* CaSb2O6 in P-31m: a learned potential, harmonic, on a structure that the potential relaxed and DFT didn't lowest zone-center optical phonon frequency (MLIP, imaginary shown as negative) 143 cm-1, highest zone-centre mode wavenumber from an ML force field neglecting LO/TO splitting 690 cm-1, MLIP-predicted frequency of the softest cell-doubling mode (negative for an unstable mode) 72 cm-1, most negative phonon frequency (MLIP, 0 if no imaginary modes) 0 cm-1, upper limit of the phonon spectrum predicted by an ML potential 770 cm-1, mean phonon frequency ⟨ω⟩ (MLIP) 404 cm-1
* Pd2Y3 in R-3: a learned potential, harmonic, on a structure that the potential relaxed and DFT didn't lowest zone-center optical phonon frequency (MLIP, imaginary shown as negative) 64 cm-1, highest zone-centre mode wavenumber from an ML force field neglecting LO/TO splitting 171 cm-1, MLIP-predicted frequency of the softest cell-doubling mode (negative for an unstable mode) 35 cm-1, most negative phonon frequency (MLIP, 0 if no imaginary modes) 0 cm-1, upper limit of the phonon spectrum predicted by an ML potential 173 cm-1, mean phonon frequency ⟨ω⟩ (MLIP) 108 cm-1